DFT results

Q: What does r2SCAN with the gap of HSE06, with independent particles give for monoclinic TlGa$_3$Al$_4$I$_{16}$ (P2, #3) (gap: HSE06, wavelength: 193, period: 100, width: 30, height: 150)?
A: The thin-film refractive index (n) at λ = 193 nm is 2.13 and the film k at 193 nm is 1.25.

Task: estimate the r2SCAN+rVV10 with the gap of G₀W₀@r2SCAN, with independent particles result for triclinic Sb$_8$O$_8$BrCl$_3$F$_4$ (P1, #1) (gap: G0W0, wavelength: 193, period: 100, width: 30, height: 150).
Answer: thin-film refractive index (n) at λ = 193 nm 2.56 and film k at 193 nm 0.99

Task: estimate the r2SCAN with the gap of HSE06, with independent particles result for tetragonal Si$_7$Se$_{12}$S$_2$ (I$\bar{4}$, #82) (gap: HSE06, wavelength: 193, period: 100, width: 30, height: 150).
Answer: thin-film refractive index (n) at λ = 193 nm 2.26 and film k at 193 nm 1.20

Task: estimate the r2SCAN+rVV10, with independent particles result for InSb3O6 (P21/c) (gap: own, wavelength: 193, period: 100, width: 30, height: 150).
Answer: thin-film refractive index (n) at λ = 193 nm 2.21 and film k at 193 nm 1.17